We ran r2SCAN on r2SCAN+rVV10 geometries on a C atom (in C2H6N; bonded to 3 H and N; C-N 1.46 Å) of reacted W(NtBu)2(NMe2)2 (split into C10H24N3W (on Al and N) and C2H6N (on Al)) on bare AlN(10-10) (coverage 0.59 per nm²) (remark: other products may be lower) and found that its atoms-in-molecules (AIM) charge on C in the ground state is 0.37 e, its net Bader charge of the core-ionized carbon atom, core-hole charge included is -0.77 e and its ΔN_Bader of the adsorbate (core-hole state minus ground state, overestimates charge transfer) is 0.13.